Computed values

According to DFT (r2SCAN), the (010) facet of rubidium platinum uranium sulfide (Rb2Pt3US6) [Fmmm] (half a plane of Rb termination above Rb, from the bulk band edges) has an ionization potential of 2.83 eV. According to DFT (r2SCAN), the (100) surface of Ba2LuSbO6 [Fm-3m] (ending in O over 2 Ba, from the bulk band edges) has an ionization potential of 4.26 eV. At the hybrid DFT (HSE06) level, the (10-10) facet of barium calcium magnesium fluoride (BaCaMgF6) [P-31c] (Mg (out of CaMg) termination above 2 F, 2 F, Ca (out of CaMg) and 2 F, from the bulk band edges) shows an ionization potential of 9.82 eV. According to hybrid DFT (HSE06), the (102) facet of mercury beryllium selenide (HgBeSe2) [I-42d] (Se termination above Hg2Be2Se2, from the bulk band edges) has an ionization potential of 6.14 eV.